First-principles data

Crystal, Symmetry, Functional, Remark, Result
Ir2SrSi2, "Fddd, #70", r2SCAN, -, elastic constant (C11) 149 GPa; elastic constant (C12) 74.3 GPa; elastic constant (C13) 113 GPa; elastic constant (C22) 267 GPa; elastic constant (C23) 95.7 GPa; elastic constant (C33) 251 GPa
Rh2NbTi5, "I4/mmm, #139", r2SCAN, -, elastic constant (C11) 263 GPa; elastic constant (C12) 106 GPa; elastic constant (C13) 114 GPa; elastic constant (C33) 254 GPa; elastic constant (C44) 57.1 GPa; elastic constant (C66) 48.8 GPa
CoGa3, Pnma, r2SCAN, elastically unstable, elastic constant (C11) 146 GPa; elastic constant (C12) 110 GPa; elastic constant (C13) 107 GPa; elastic constant (C22) 213 GPa; elastic constant (C23) 71.2 GPa; elastic constant (C33) 185 GPa
SmCoGe2, Cmcm, r2SCAN, -, elastic constant (C44) 59.4 GPa; elastic constant (C55) 40.4 GPa; elastic constant (C66) 52.4 GPa
Fe3Ge4, "C2/m, #12", r2SCAN, -, elastic constant (C11) 218 GPa; elastic constant (C12) 51.3 GPa; elastic constant (C13) 55.8 GPa; elastic constant (C22) 156 GPa; elastic constant (C23) 95.4 GPa; elastic constant (C33) 201 GPa
PbAgTm, "P-62m, #189", r2SCAN, -, elastic constant (C11) 116 GPa; elastic constant (C12) 47.4 GPa; elastic constant (C13) 61.6 GPa; elastic constant (C33) 115 GPa; elastic constant (C44) 43.1 GPa
TiMnLaCaO6, "Pc, #7", r2SCAN+U, -, elastic constant (C11) 296 GPa; elastic constant (C12) 133 GPa; elastic constant (C13) 117 GPa; elastic constant (C22) 256 GPa; elastic constant (C23) 96.0 GPa; elastic constant (C33) 340 GPa
VTl4F7, "C2/m, #12", r2SCAN+U, -, elastic constant (C44) 10.0 GPa; elastic constant (C55) 11.8 GPa; elastic constant (C66) 6.6 GPa; elastic constant (C15) 3.1 GPa; elastic constant (C25) -0.4 GPa; elastic constant (C35) -3.5 GPa
SnCuPt3, "C2/c, #15", r2SCAN, -, elastic constant (C44) 52.6 GPa; elastic constant (C55) 59.0 GPa; elastic constant (C66) 60.2 GPa; elastic constant (C15) 21.9 GPa; elastic constant (C25) -26.9 GPa; elastic constant (C35) 18.2 GPa
SnMg4Si, "P4/mmm, #123", r2SCAN, -, elastic constant (C11) 109 GPa; elastic constant (C12) 19.9 GPa; elastic constant (C13) 24.7 GPa; elastic constant (C33) 107 GPa; elastic constant (C44) 43.7 GPa; elastic constant (C66) 40.7 GPa
SnZnZrMg, "Pmmm, #47", r2SCAN, -, elastic constant (C11) 168 GPa; elastic constant (C12) 68.0 GPa; elastic constant (C13) 50.2 GPa; elastic constant (C22) 160 GPa; elastic constant (C23) 35.8 GPa; elastic constant (C33) 145 GPa
Mo3V2Ti2, "C2/m, #12", r2SCAN, -, elastic constant (C44) 41.0 GPa; elastic constant (C55) 59.3 GPa; elastic constant (C66) 63.1 GPa; elastic constant (C15) -23.8 GPa; elastic constant (C25) -0.1 GPa; elastic constant (C35) 24.7 GPa